Relaxed structures from a DFT study of interstitial O near the interface of amorphous HfO2 on amorphous InGaZnO4

They can include metastable forms and reference structures, such as a clean host or a free molecule. Learned potentials proposed many of the starting structures, and made any amorphous part.

A periodic cell (Ga20Hf40In20O161Zn20, charge +1, net moment 1 μB), relaxed in r2SCAN:
261
Lattice="11 0 0 0 11 0 0 0 26.3517" pbc="T T T"
O 7.859 0.996 0.116
O 6.071 8.39 0.139
In 1.734 9.304 0.222
O 5.199 0.085 0.465
O 4.385 5.708 0.453
Ga 0.888 4.353 0.719
O 3.444 8.259 0.679
In 9.531 2.194 0.887
O 10.382 5.601 0.893
Zn 5.213 2.037 0.98
O 0.214 7.969 1.125
Zn 6.958 7.44 1.601
O 7.608 9.812 1.583
O 7.185 5.399 1.711
In 4.839 9.557 1.804
In 9.728 9.587 1.842
In 1.888 1.055 1.896
O 0.783 10.294 1.856
Zn 7.252 0.626 2.022
O 0.768 2.857 1.99
O 1.846 5.38 1.998
O 3.669 2.159 2.186
Ga 9.008 5.52 2.237
In 3.654 6.592 2.231
O 6.668 2.423 2.303
O 8.77 7.482 2.261
Ga 0.669 6.793 2.481
O 9.245 0.847 2.628
O 9.239 3.67 2.645
O 5.37 7.759 2.795
O 3.246 10.463 2.844
Zn 2.951 3.774 2.892
Zn 6.233 4.188 2.975
O 2.001 7.845 3.139
O 5.902 10.929 3.344
O 4.522 4.854 3.463
O 10.449 5.962 3.63
Ga 1.662 9.638 3.578
Zn 4.245 0.961 3.71
In 0.117 3.87 3.789
Zn 8.233 2.451 3.899
O 10.319 9.307 3.908
O 1.246 0.637 4.088
O 7.672 6.014 4.514
In 9.127 7.629 4.512
In 10.222 0.37 4.602
O 1.999 4.006 4.579
In 5.795 7.217 4.774
Ga 6.871 10.414 4.809
O 3.683 6.814 4.921
O 6.781 3.3 4.974
O 7.302 8.685 4.955
O 8.197 0.699 5.219
O 10.176 2.649 5.167
O 3.757 1.778 5.374
O 2.115 9.469 5.427
In 3.664 4.802 5.542
Ga 7.282 4.83 5.874
In 2.05 0.65 6.096
Zn 5.455 2.17 6.058
Ga 3.01 8.013 6.097
O 5.973 0.11 6.269
O 5.656 5.608 6.307
O 9.923 7.551 6.457
O 0.004 10.764 6.498
O 4.782 8.463 6.673
Zn 0.405 8.822 6.787
Ga 10.618 3.075 6.92
Ga 7.76 0.96 7.092
O 0.089 4.793 7.346
O 8.368 4.877 7.356
O 1.83 7.453 7.368
Ga 4.914 10.136 7.438
O 0.998 1.962 7.589
O 3.284 4.522 7.556
Ga 9.771 6.114 7.55
O 6.483 2.241 7.695
O 9.202 2.161 7.747
Zn 5.6 6.973 7.717
O 3.196 10.768 7.71
O 8.526 10.576 8.029
Zn 1.736 5.635 8.057
In 10.434 0.422 8.462
O 7.257 7.234 8.657
O 0.64 9.566 8.828
In 7.829 3.465 8.927
O 5.855 10.397 8.957
Zn 1.976 2.369 9.162
Ga 4.201 4.555 9.235
O 4.554 6.467 9.239
In 7.621 9.164 9.218
O 10.346 6.69 9.264
Ga 2.415 10.068 9.258
Zn 5.504 1.385 9.387
O 3.894 2.707 9.541
O 6.098 4.459 9.97
Ga 10.957 8.336 10.045
O 3.656 8.938 9.992
O 2.443 5.429 10.054
O 2.032 0.535 10.257
O 7.205 1.963 10.29
O 10.077 0.955 10.443
O 9.239 3.959 10.395
In 6.361 6.582 10.54
Ga 3.192 7.164 10.51
O 9.319 8.996 10.569
Ga 9.709 5.699 10.702
O 1.25 2.886 10.932
O 6.53 8.765 11.048
O 4.879 0.614 11.093
O 1.437 7.898 11.066
Ga 4.953 9.797 11.113
In 8.28 0.583 11.383
O 8.232 6.367 11.539
Zn 0.601 0.42 11.583
In 3.311 1.835 11.555
Zn 6.492 3.251 11.643
Ga 1.801 4.515 11.619
O 0.087 5.284 11.851
O 4.565 6.739 11.856
In 10.236 3.183 12.127
O 3.538 3.922 12.095
In 8.629 8.352 12.524
O 0.257 9.848 12.605
O 6.638 1.545 12.821
O 4.355 9.432 12.831
Ga 4.485 5.235 12.893
O 8.056 2.109 13.029
Ga 1.065 8.238 12.969
O 8.237 10.39 13.027
O 6.179 4.465 13.112
O 10.759 1.481 13.156
O 2.623 0.97 13.306
O 2.047 6.601 13.418
O 10.404 7.401 13.367
O 1.192 3.829 13.538
Zn 5.574 8.204 13.54
Zn 7.834 5.623 13.595
O 7.243 7.466 13.757
O 9.474 4.45 13.853
Zn 10.148 10.658 13.936
Hf 0.215 5.632 14.099
Zn 3.278 10.278 14.144
Hf 1.375 2.039 14.466
Hf 7.301 0.911 14.741
O 4.262 5.47 14.719
O 1.867 8.782 14.714
O 5.577 2.228 15.238
Hf 2.982 7.077 15.271
O 4.723 8.14 15.347
Hf 5.676 4.203 15.425
O 8.886 10.808 15.45
O 0.6 0.246 15.503
O 7.392 5.092 15.558
O 8.352 2.296 15.796
O 1.639 5.598 15.819
O 5.996 10.766 15.798
O 2.804 2.526 15.872
O 0.029 2.736 15.916
O 10.181 5.944 15.863
Hf 9.175 4.193 16.148
O 3.264 10.67 16.051
Hf 9.945 1.09 16.579
Hf 4.439 1.196 16.597
Hf 1.303 9.699 16.703
Hf 5.815 8.97 16.824
O 7.497 7.986 16.951
O 2.38 7.814 17.137
O 10.775 8.218 17.115
O 5.427 4.336 17.369
Hf 0.558 6.364 17.408
Hf 1.725 3.313 17.481
O 10.863 4.3 17.641
O 8.302 4.612 17.93
O 10.451 10.565 17.854
O 5.063 7.381 17.968
O 5.824 1.456 18.073
Hf 9.032 8.734 18.145
Hf 6.738 6.083 18.198
O 9.314 1.952 18.32
O 3.45 2.271 18.285
O 2.221 10.246 18.359
O 2.089 5.115 18.545
O 5.052 9.917 18.538
O 7.925 10.368 18.579
O 1.006 1.953 18.683
Hf 3.509 8.479 19.028
Hf 5.202 3.208 19.158
O 8.109 7.176 19.227
Hf 9.793 3.768 19.29
O 10.578 6.108 19.31
Hf 9.643 0.408 19.659
Hf 2.523 0.819 19.704
O 1.651 7.757 19.712
Hf 6.282 0.234 19.756
O 5.83 5.285 19.751
O 9.966 8.898 19.996
O 6.814 2.495 20.185
O 4.529 1.25 20.396
Hf 1.371 5.74 20.355
O 8.608 4.778 20.532
O 0.482 0.159 20.637
O 2.955 9.905 20.636
O 0.398 4.016 20.72
O 4.242 7.588 20.685
O 9.644 2.205 20.784
O 4.139 3.813 20.792
O 8.082 0.154 20.942
Hf 9.256 6.687 20.911
Hf 0.782 9.103 21.051
O 2.245 1.983 21.403
O 5.963 9.897 21.463
Hf 4.664 5.7 21.597
Hf 7.542 3.527 21.738
O 0.152 7.009 21.762
Hf 0.35 2.235 21.871
O 7.894 7.808 21.878
O 2.533 5.9 21.983
Hf 4.104 2.316 22.313
O 6.505 5.176 22.306
Hf 4.166 9.194 22.26
Hf 7.879 9.758 22.402
O 2.064 8.663 22.63
O 10.039 9.548 22.596
O 4.002 0.203 22.846
O 6.152 2.403 22.891
O 8.954 5.617 22.87
O 5.083 7.361 23.11
O 4.144 4.272 23.215
O 8.689 2.889 23.29
Hf 1.522 6.925 23.438
O 0.583 0.808 23.468
O 0.389 3.393 23.524
Hf 7.244 6.691 23.562
O 8.487 0.107 24.055
O 7.245 8.736 24.135
O 3.249 2.11 24.3
Hf 9.684 4.41 24.363
Hf 10.387 10.414 24.386
O 3.958 9.247 24.53
O 6.104 0.287 24.561
Hf 7.277 1.982 24.57
O 0.087 6.016 24.618
O 2.954 6.319 24.71
Hf 4.102 0.228 24.859
O 5.893 5.812 24.905
O 0.578 8.634 24.901
Hf 1.192 2.065 25.002
Hf 4.001 4.341 25.175
O 8.48 6.303 25.279
Hf 4.575 7.393 25.322
O 5.577 3.049 25.717
O 8.254 3.54 25.672
Hf 7.244 10.004 25.769
O 10.771 0.82 25.943
O 10.761 3.358 25.93
Hf 10.139 7.263 25.883
O 2.271 3.68 26.023
O 9.273 9.251 25.956
O 2.371 0.377 26.113
Zn 6.862 4.797 26.254

A periodic cell (Ga20Hf40In20O161Zn20, charge +2), relaxed in r2SCAN:
261
Lattice="11 0 0 0 11 0 0 0 26.3517" pbc="T T T"
O 7.84 1.009 0.09
O 6.059 8.385 0.108
In 1.726 9.31 0.218
O 4.388 5.709 0.439
O 5.183 0.089 0.457
Ga 0.889 4.353 0.719
O 3.443 8.265 0.673
In 9.507 2.195 0.884
O 10.383 5.604 0.901
Zn 5.241 2.036 0.988
O 0.219 7.977 1.117
Zn 7.014 7.546 1.605
O 7.602 9.78 1.566
O 7.196 5.447 1.7
In 4.836 9.58 1.817
In 9.729 9.612 1.845
O 0.79 10.307 1.849
In 1.904 1.066 1.912
Zn 7.267 0.613 2.047
O 0.795 2.879 2.002
O 1.869 5.399 1.971
O 3.69 2.175 2.192
In 3.661 6.62 2.232
O 6.675 2.439 2.328
Ga 9.012 5.529 2.266
O 8.812 7.491 2.276
Ga 0.679 6.797 2.47
O 9.265 0.834 2.603
O 9.242 3.673 2.656
O 5.386 7.778 2.776
Zn 2.968 3.794 2.889
Zn 6.22 4.219 2.922
O 3.243 10.478 2.854
O 2.009 7.85 3.141
O 5.894 10.921 3.38
O 4.533 4.904 3.459
O 10.474 5.966 3.634
Ga 1.65 9.642 3.581
Zn 4.261 0.98 3.723
In 0.138 3.883 3.801
Zn 8.199 2.481 3.896
O 10.361 9.332 3.911
O 1.258 0.663 4.079
O 7.695 6.035 4.467
In 9.162 7.652 4.519
In 10.234 0.412 4.592
O 2.035 4.041 4.58
In 5.828 7.242 4.748
Ga 6.876 10.434 4.84
O 6.78 3.314 5.023
O 3.72 6.877 4.957
O 7.329 8.706 4.967
O 8.21 0.734 5.205
O 10.213 2.667 5.181
O 3.789 1.787 5.398
O 2.121 9.496 5.439
In 3.684 4.856 5.547
Ga 7.311 4.873 5.845
In 2.062 0.677 6.077
Zn 5.472 2.201 6.111
Ga 3.059 8.078 6.14
O 6.038 0.15 6.335
O 5.691 5.661 6.305
O 9.972 7.586 6.454
O 0.019 10.804 6.491
O 4.812 8.558 6.719
Zn 0.437 8.863 6.761
Ga 10.647 3.13 6.932
Ga 7.808 1.014 7.085
O 0.172 4.847 7.284
O 8.431 4.923 7.288
O 1.882 7.518 7.417
Ga 9.838 6.14 7.545
Ga 4.951 10.218 7.507
O 1.03 1.992 7.598
O 3.329 4.534 7.576
O 9.234 2.191 7.734
Zn 5.66 7.05 7.693
O 3.229 10.859 7.723
O 6.518 2.26 7.767
Zn 1.784 5.684 8.069
O 8.554 10.64 8.058
In 10.468 0.479 8.452
O 7.314 7.306 8.629
O 0.672 9.642 8.835
In 7.837 3.573 8.897
Zn 2.198 2.414 9.014
O 5.873 10.478 9.062
Ga 4.316 4.625 9.209
O 4.606 6.564 9.232
In 7.682 9.214 9.231
Ga 2.44 10.125 9.243
O 10.418 6.735 9.255
Zn 5.666 1.524 9.508
O 4.026 2.76 9.561
O 9.544 4.058 9.947
O 6.163 4.566 9.873
Ga 0.009 8.362 10.009
O 3.698 9.011 9.969
O 2.528 5.511 10.055
O 2.112 0.568 10.299
O 7.374 2.145 10.438
O 10.142 1 10.481
In 6.422 6.619 10.499
Ga 3.261 7.239 10.49
O 9.379 9.037 10.543
Ga 9.753 5.706 10.684
O 1.46 2.987 10.783
Ga 5.026 9.901 11.016
O 1.488 7.932 11.06
O 6.562 8.792 11.058
O 5.037 0.731 11.194
In 8.322 0.641 11.532
In 10.498 2.933 11.512
O 8.27 6.381 11.504
Zn 0.734 0.276 11.635
In 3.383 1.899 11.562
Ga 1.873 4.622 11.592
O 0.11 5.224 11.837
O 4.623 6.793 11.898
Zn 6.925 3.257 12.038
O 3.542 3.965 12.157
In 8.7 8.313 12.467
O 0.221 9.767 12.62
O 8.89 3.722 12.703
O 4.354 9.543 12.746
Ga 4.502 5.272 12.922
Ga 1.068 8.171 12.95
O 7.148 1.603 13.028
O 8.329 10.297 13.045
O 10.713 1.433 13.059
O 2.544 0.958 13.23
O 6.186 4.539 13.257
O 10.42 7.318 13.343
O 2.053 6.514 13.385
Zn 5.527 8.251 13.402
O 1.136 3.768 13.524
O 9.229 4.54 13.836
O 7.229 7.633 13.772
Zn 7.664 5.833 13.876
Hf 0.244 5.544 14.047
Zn 10.123 10.623 13.955
Zn 3.23 10.275 14.089
Hf 1.264 1.994 14.414
O 1.861 8.723 14.663
Hf 7.207 0.856 14.825
O 4.209 5.419 14.762
O 5.477 2.182 15.243
O 4.704 8.1 15.241
Hf 2.96 7.046 15.271
O 0.507 0.174 15.453
Hf 5.607 4.154 15.463
O 8.804 10.769 15.502
O 8.286 2.298 15.755
O 7.298 5.135 15.755
O 1.579 5.572 15.785
O 10.105 5.803 15.771
O 5.843 10.703 15.787
O 2.706 2.446 15.855
O 10.949 2.686 15.903
O 3.151 10.624 16
Hf 9.102 4.123 16.276
Hf 9.893 1.036 16.585
Hf 4.336 1.137 16.591
Hf 1.267 9.657 16.687
Hf 5.769 8.896 16.775
O 7.462 7.944 16.936
O 2.334 7.784 17.113
O 10.714 8.145 17.071
O 5.333 4.272 17.394
Hf 0.501 6.302 17.378
Hf 1.676 3.258 17.468
O 10.807 4.256 17.64
O 10.452 10.517 17.84
O 5.004 7.311 17.896
O 5.761 1.4 18.046
O 8.26 4.528 18.029
Hf 8.996 8.691 18.134
Hf 6.707 6.028 18.161
O 9.278 1.919 18.31
O 3.389 2.223 18.276
O 2.205 10.221 18.33
O 2.034 5.085 18.506
O 5.039 9.846 18.507
O 7.914 10.343 18.556
O 0.945 1.921 18.685
Hf 3.483 8.443 19.016
Hf 5.157 3.152 19.161
O 8.082 7.118 19.2
Hf 9.804 3.714 19.348
O 10.553 6.063 19.303
Hf 6.26 0.189 19.735
Hf 9.633 0.364 19.651
Hf 2.485 0.777 19.706
O 5.82 5.242 19.743
O 1.627 7.73 19.695
O 9.937 8.858 19.978
O 6.787 2.445 20.161
Hf 1.355 5.719 20.342
O 4.5 1.218 20.374
O 0.475 0.11 20.622
O 8.628 4.73 20.591
O 2.944 9.873 20.613
O 0.402 3.983 20.731
O 4.233 7.555 20.658
O 9.651 2.146 20.785
O 4.107 3.788 20.784
O 8.062 0.124 20.914
Hf 9.234 6.668 20.911
Hf 0.755 9.064 21.049
O 2.224 1.948 21.395
O 5.94 9.881 21.443
Hf 4.647 5.678 21.585
Hf 7.474 3.491 21.727
O 0.137 6.982 21.744
Hf 0.341 2.198 21.892
O 7.863 7.8 21.854
O 2.517 5.884 21.971
Hf 4.078 2.29 22.309
O 6.49 5.164 22.31
Hf 4.146 9.181 22.251
Hf 7.869 9.751 22.396
O 2.05 8.637 22.612
O 10.026 9.528 22.578
O 3.988 0.184 22.833
O 6.114 2.374 22.882
O 8.95 5.662 22.889
O 5.067 7.35 23.098
O 4.13 4.258 23.201
O 8.647 2.904 23.273
Hf 1.508 6.904 23.44
O 0.587 0.786 23.468
O 0.362 3.371 23.527
Hf 7.233 6.703 23.554
O 8.48 0.097 24.032
O 7.237 8.733 24.121
O 3.237 2.095 24.285
Hf 9.673 4.399 24.358
Hf 10.373 10.397 24.381
O 3.933 9.241 24.515
O 6.092 0.277 24.556
Hf 7.255 1.984 24.584
O 0.07 6.003 24.617
O 2.942 6.308 24.705
Hf 4.092 0.221 24.859
O 5.861 5.801 24.889
O 0.574 8.618 24.891
Hf 1.179 2.047 25.016
Hf 4 4.323 25.162
O 8.45 6.311 25.294
Hf 4.556 7.403 25.319
O 5.57 3.036 25.703
O 8.241 3.555 25.663
Hf 7.246 10.004 25.772
O 10.753 0.807 25.928
O 10.749 3.352 25.938
Hf 10.133 7.257 25.89
O 9.271 9.244 25.939
O 2.264 3.673 26.007
O 2.364 0.384 26.11
Zn 6.904 4.872 26.242

A periodic cell (Ga20Hf40In20O161Zn20, charge +2), relaxed in r2SCAN:
261
Lattice="11 0 0 0 11 0 0 0 26.3517" pbc="T T T"
O 7.851 1.008 0.096
O 6.062 8.387 0.121
In 1.729 9.305 0.231
O 4.397 5.71 0.445
O 5.188 0.088 0.458
Ga 0.889 4.352 0.716
O 3.445 8.256 0.676
In 9.516 2.188 0.887
O 10.383 5.598 0.889
Zn 5.231 2.036 0.991
O 0.213 7.969 1.124
Zn 6.996 7.515 1.611
O 7.607 9.781 1.571
O 7.188 5.425 1.709
In 4.838 9.567 1.814
In 9.721 9.591 1.85
In 1.891 1.056 1.904
O 0.774 10.3 1.852
Zn 7.262 0.61 2.041
O 0.79 2.872 1.997
O 1.867 5.394 1.972
O 3.676 2.159 2.188
Ga 9.012 5.515 2.242
In 3.661 6.605 2.249
O 6.673 2.427 2.32
O 8.794 7.47 2.28
Ga 0.674 6.788 2.477
O 9.253 0.839 2.624
O 9.239 3.664 2.643
O 5.382 7.765 2.79
O 3.231 10.463 2.84
Zn 2.949 3.776 2.883
Zn 6.229 4.197 2.951
O 2.001 7.847 3.139
O 5.883 10.912 3.363
O 4.524 4.861 3.453
O 10.464 5.95 3.63
Ga 1.644 9.637 3.581
Zn 4.239 0.958 3.715
In 0.118 3.863 3.796
Zn 8.212 2.454 3.894
O 10.337 9.305 3.914
O 1.24 0.64 4.091
O 7.681 6.005 4.516
In 9.14 7.623 4.517
In 10.215 0.374 4.602
O 2.006 4.019 4.575
In 5.81 7.214 4.769
Ga 6.861 10.406 4.819
O 3.695 6.824 4.914
O 6.775 3.29 5.001
O 7.312 8.68 4.962
O 8.189 0.697 5.218
O 10.173 2.647 5.172
O 3.754 1.767 5.385
O 2.111 9.47 5.432
In 3.67 4.809 5.539
Ga 7.282 4.827 5.878
In 2.044 0.648 6.096
Zn 5.448 2.168 6.066
Ga 3.015 8.017 6.095
O 5.986 0.1 6.301
O 5.657 5.612 6.308
O 9.924 7.549 6.466
O 10.994 10.763 6.501
O 4.781 8.466 6.69
Zn 0.407 8.822 6.779
Ga 10.613 3.075 6.923
Ga 7.754 0.961 7.089
O 0.087 4.79 7.357
O 8.364 4.876 7.365
O 1.836 7.454 7.367
Ga 4.908 10.135 7.457
O 0.989 1.959 7.595
O 3.292 4.525 7.559
Ga 9.769 6.111 7.555
O 6.465 2.229 7.721
O 9.191 2.161 7.748
Zn 5.598 6.971 7.719
O 3.193 10.777 7.72
Zn 1.738 5.635 8.044
O 8.511 10.586 8.051
In 10.428 0.423 8.461
O 7.256 7.227 8.663
O 0.633 9.566 8.832
In 7.828 3.464 8.928
O 5.828 10.383 9.004
Zn 1.975 2.367 9.158
Ga 4.202 4.557 9.237
In 7.633 9.151 9.218
O 4.562 6.468 9.256
O 10.337 6.69 9.272
Ga 2.403 10.069 9.256
Zn 5.504 1.4 9.39
O 3.894 2.703 9.544
O 6.096 4.454 9.98
Ga 10.956 8.332 10.044
O 3.644 8.937 9.993
O 2.445 5.435 10.056
O 2.032 0.533 10.268
O 7.204 1.958 10.299
O 10.079 0.964 10.446
O 9.227 3.959 10.407
In 6.365 6.575 10.544
Ga 3.191 7.165 10.513
O 9.321 8.998 10.575
Ga 9.708 5.697 10.708
O 1.257 2.891 10.931
Ga 4.978 9.807 11.043
O 4.881 0.631 11.095
O 1.433 7.898 11.075
O 6.541 8.756 11.054
In 8.287 0.579 11.386
Zn 0.596 0.405 11.584
In 3.296 1.845 11.557
Zn 6.495 3.249 11.649
Ga 1.802 4.523 11.617
O 8.232 6.364 11.557
O 0.086 5.281 11.856
O 4.567 6.764 11.88
In 10.245 3.175 12.116
O 3.541 3.931 12.093
In 8.639 8.354 12.528
O 0.239 9.84 12.612
O 6.639 1.537 12.823
O 4.404 9.497 12.806
Ga 4.488 5.239 12.896
O 8.048 2.11 13.034
Ga 1.057 8.232 12.971
O 8.237 10.39 13.037
O 6.181 4.466 13.116
O 10.759 1.475 13.155
O 2.624 0.968 13.307
O 2.044 6.596 13.423
O 10.399 7.395 13.376
O 1.193 3.825 13.537
Zn 5.571 8.217 13.5
Zn 7.842 5.613 13.59
O 7.225 7.456 13.739
O 9.475 4.44 13.858
Zn 10.146 10.658 13.949
Hf 0.214 5.622 14.102
Zn 3.271 10.272 14.129
Hf 1.371 2.038 14.462
Hf 7.301 0.913 14.745
O 4.263 5.465 14.724
O 1.88 8.784 14.699
O 5.58 2.23 15.236
Hf 2.981 7.066 15.268
O 4.735 8.142 15.3
Hf 5.682 4.205 15.423
O 0.597 0.24 15.497
O 8.884 10.806 15.459
O 7.396 5.102 15.559
O 8.352 2.296 15.803
O 1.64 5.591 15.822
O 5.991 10.768 15.797
O 2.803 2.523 15.867
O 0.032 2.735 15.917
O 10.182 5.943 15.865
O 3.27 10.662 16.041
Hf 9.177 4.193 16.15
Hf 9.947 1.092 16.585
Hf 4.424 1.2 16.581
Hf 1.303 9.697 16.7
Hf 5.811 8.971 16.807
O 7.492 7.993 16.95
O 2.378 7.818 17.126
O 10.775 8.22 17.113
O 5.433 4.332 17.367
Hf 0.556 6.364 17.411
Hf 1.726 3.321 17.475
O 10.86 4.3 17.641
O 8.299 4.618 17.932
O 5.042 7.374 17.927
O 10.457 10.567 17.857
O 5.804 1.44 18.071
Hf 9.034 8.74 18.144
Hf 6.75 6.083 18.188
O 9.321 1.958 18.323
O 3.452 2.274 18.279
O 2.233 10.248 18.349
O 2.087 5.119 18.543
O 5.072 9.894 18.542
O 7.932 10.381 18.58
O 1.011 1.953 18.673
Hf 3.499 8.478 19.022
Hf 5.202 3.213 19.154
O 8.108 7.179 19.222
Hf 9.796 3.774 19.298
O 10.573 6.101 19.31
Hf 9.642 0.413 19.661
Hf 2.518 0.82 19.702
O 5.833 5.294 19.744
O 1.645 7.757 19.704
Hf 6.287 0.224 19.764
O 9.962 8.893 19.993
O 6.814 2.489 20.172
O 4.527 1.242 20.389
Hf 1.371 5.741 20.359
O 8.602 4.778 20.537
O 0.483 0.159 20.631
O 2.954 9.904 20.629
O 0.4 4.015 20.719
O 4.247 7.587 20.674
O 9.64 2.208 20.79
O 4.143 3.812 20.783
O 8.081 0.154 20.944
Hf 9.256 6.687 20.912
Hf 0.775 9.102 21.053
O 2.245 1.984 21.398
O 5.961 9.898 21.462
Hf 4.666 5.699 21.592
Hf 7.54 3.511 21.738
O 0.153 7.006 21.758
Hf 0.351 2.234 21.878
O 7.888 7.806 21.875
O 2.537 5.904 21.982
Hf 4.106 2.314 22.309
O 6.505 5.168 22.312
Hf 4.159 9.193 22.255
Hf 7.89 9.759 22.409
O 2.064 8.661 22.622
O 10.043 9.542 22.589
O 4.011 0.205 22.835
O 6.149 2.397 22.884
O 8.956 5.625 22.871
O 5.08 7.352 23.106
O 4.142 4.269 23.202
O 8.686 2.889 23.294
Hf 1.519 6.926 23.444
O 0.589 0.804 23.464
O 0.386 3.39 23.527
Hf 7.249 6.698 23.557
O 8.491 0.098 24.046
O 7.243 8.736 24.13
O 3.255 2.107 24.293
Hf 9.683 4.407 24.368
Hf 10.39 10.41 24.387
O 3.952 9.249 24.516
O 6.103 0.286 24.562
Hf 7.275 1.986 24.583
O 0.082 6.013 24.614
O 2.95 6.313 24.713
Hf 4.104 0.228 24.864
O 5.87 5.806 24.898
O 0.585 8.626 24.898
Hf 1.188 2.056 25.007
Hf 3.998 4.329 25.161
O 8.469 6.312 25.278
Hf 4.566 7.407 25.32
O 5.575 3.051 25.717
O 8.244 3.561 25.669
Hf 7.253 10.005 25.776
O 10.768 0.813 25.936
O 10.754 3.348 25.935
Hf 10.141 7.263 25.884
O 9.278 9.246 25.944
O 2.268 3.677 26.01
O 2.369 0.377 26.109
Zn 6.867 4.829 26.258
